Calculated properties

With HSE06, we obtain for substitutional Mn on the Hf site in ordered Hf0.5Zr0.5O2 (Cmmm) (remark: this charge state isn't settled) a r_min(Mn–O), charge state q = -2 of 2.14 Å and a Mn off-site displacement, q = -2 of 0.00 Å.